Simulation summary

r²SCAN+rVV10 predicts that Ge1 Si3 [P-4m2] has a density of 3.16 g/cm³, an energy above competing phases of 7 meV/atom and a cohesive energy of 4.62 eV/atom.
r2SCAN predicts that Ni6Sn5 intermetallic [C2/c] has a density of 8.90 g/cm³, an energy above competing phases of -14 meV/atom, a cohesive energy of 4.25 eV/atom and a states at Fermi level of 0.51 per eV per atom.
r2SCAN gives NiRhGe2 (nickel rhodium germanide) [Pmn2_1] a density of 8.88 g/cm³, an energy above competing phases of -2 meV/atom, a cohesive energy of 4.87 eV/atom and a states at Fermi level of 0.30 per eV per atom.
r2SCAN predicts that Cs2RbAl3Si3 (cesium rubidium aluminum silicide) [P6_3/mcm] has a density of 2.97 g/cm³, an energy above competing phases of 49 meV/atom and a cohesive energy of 3.05 eV/atom.
r²SCAN+rVV10 gives Hf3Ni3Sb4 (hafnium nickel antimonide) [I-43d] a density of 10.88 g/cm³, an energy above competing phases of 26 meV/atom and a cohesive energy of 5.23 eV/atom.
r2SCAN gives Tl2TiO5 (thallium titanium oxide) [Pnma] a density of 8.66 g/cm³, an energy above competing phases of -11 meV/atom and a cohesive energy of 4.63 eV/atom.
r²SCAN+rVV10 gives Cs2 I2 Nb40 Sb11 Te4 [Imm2] a density of 7.90 g/cm³, an energy above competing phases of 40 meV/atom, a cohesive energy of 5.80 eV/atom and a states at Fermi level of 0.41 per eV per atom.
r2SCAN predicts that Ca1 O9 Si4 [P321] has a density of 3.24 g/cm³, an energy above competing phases of 95 meV/atom and a cohesive energy of 6.33 eV/atom.
r2SCAN predicts that MnFe3Co4 intermetallic [R-3m] has a density of 8.15 g/cm³, an energy above competing phases of 292 meV/atom, a cohesive energy of 4.46 eV/atom and a states at Fermi level of 0.78 per eV per atom.
r2SCAN predicts that Ga2 O9 Si3 [P-1] has a density of 5.11 g/cm³, an energy above competing phases of 169 meV/atom and a cohesive energy of 5.75 eV/atom.
In the lab, Zn2GeO4 (R-3) shows a density of 4.823 g/cm³. r²SCAN+rVV10 gives Zn2GeO4 (zinc orthogermanate) [P4_122] a density of 6.16 g/cm³, an energy above competing phases of -31 meV/atom and a cohesive energy of 4.50 eV/atom.
r2SCAN gives Ti2MnAl intermetallic [Pmma] a density of 5.08 g/cm³ and a states at Fermi level of 0.22 per eV per atom.
r2SCAN predicts that NaSr2CoN3 (sodium strontium cobalt nitride) [P2_1/m] has a density of 3.89 g/cm³, an energy above competing phases of 56 meV/atom and a cohesive energy of 3.88 eV/atom.
PBEsol predicts that NiRhAl2 [Fm-3m] has a density of 7.12 g/cm³, an energy above competing phases of 56 meV/atom and a states at Fermi level of 0.61 per eV per atom.
r2SCAN gives Co1 Ge2 Ni3 Si2 [Pmn2_1] a density of 7.27 g/cm³, an energy above competing phases of 53 meV/atom, a cohesive energy of 4.80 eV/atom and a states at Fermi level of 0.28 per eV per atom.
r²SCAN+U gives NaNi3O6 (sodium nickel oxide) [C2/m] a density of 4.27 g/cm³ and an energy above competing phases of 21 meV/atom.
As measured, TiCl4 (P21/c) has a density of 2.06 g/cm³ (solid). r²SCAN+U predicts that TiCl4 (titanic chloride) [P2_1/c] has a density of 1.96 g/cm³ and an energy above competing phases of -207 meV/atom.
Measurements on NiB (CrB type, Cmcm) find a density of 7.13 g/cm³. revTPSS gives NiB (nickel monoboride) [Pnma] a density of 7.36 g/cm³ and a states at Fermi level of 0.38 per eV per atom.
Measurements on WP (Pnma) find a density of 12.365 g/cm³ (X-ray). LDA predicts that MnP-type tungsten monophosphide has a density of 12.68 g/cm³, an energy above competing phases of 32 meV/atom and a states at Fermi level of 0.40 per eV per atom.
r²SCAN+rVV10 gives In3GaSe3 (indium gallium selenide) [Pnnm] a density of 5.81 g/cm³, an energy above competing phases of 22 meV/atom and a cohesive energy of 3.26 eV/atom.
r²SCAN+rVV10 predicts that CdGa2SiAs4 [I-42m] has a density of 5.21 g/cm³, an energy above competing phases of 11 meV/atom and a cohesive energy of 3.36 eV/atom.
r²SCAN+D4 gives LiZnSiO3(OH) [P21] a density of 3.45 g/cm³ and an energy above competing phases of 43 meV/atom.
r2SCAN gives I2 In2 Pb3 Te3 [Cmcm] a density of 6.71 g/cm³, an energy above competing phases of 77 meV/atom and a cohesive energy of 2.71 eV/atom.
r2SCAN predicts that MgCr2N3 (magnesium chromium nitride) [P-3m1] has a density of 5.22 g/cm³, an energy above competing phases of 11 meV/atom, a cohesive energy of 4.70 eV/atom and a states at Fermi level of 0.54 per eV per atom.
r2SCAN gives La2Hf3O9 (lanthanum hafnium oxide) [C2/c] a density of 7.86 g/cm³, an energy above competing phases of 45 meV/atom and a cohesive energy of 7.54 eV/atom.
r2SCAN gives BaCo2Ge2 (barium cobalt germanide) [I4/mmm] a density of 6.58 g/cm³, an energy above competing phases of 52 meV/atom, a cohesive energy of 4.16 eV/atom and a states at Fermi level of 0.29 per eV per atom.
r2SCAN gives Ba3HfO5 (barium hafnium oxide) [Amm2] a density of 6.89 g/cm³, an energy above competing phases of 12 meV/atom and a cohesive energy of 6.23 eV/atom.
r2SCAN predicts that K1 Li2 Nb1 O12 Si4 [C2] has a density of 3.18 g/cm³ and a cohesive energy of 6.05 eV/atom.
r2SCAN gives Sc2PtIn intermetallic [P4/mmm] a density of 8.23 g/cm³, a cohesive energy of 4.96 eV/atom and a states at Fermi level of 0.694 per eV per atom.
r2SCAN gives Ca8In2O11 (calcium indium oxide) [Cmcm] a density of 4.27 g/cm³, an energy above competing phases of 31 meV/atom and a cohesive energy of 5.38 eV/atom.
r²SCANh gives Cu11 Mn1 O16 P3 Si1 [P1] a density of 5.12 g/cm³ and an energy above competing phases of 115 meV/atom.
r2SCAN gives Zn3Be10S13 (zinc beryllium sulfide) [P6_3] a density of 2.88 g/cm³, an energy above competing phases of 18 meV/atom and a cohesive energy of 4.25 eV/atom.